[the RPA on formation and cohesion (on PBEsol's orbitals)] copper beryllium sulfide (CuBe3S4) in #115: formation energy in the random phase approximation = -0.98 eV atom⁻¹, RPA atomization energy per atom = 3.92 eV atom⁻¹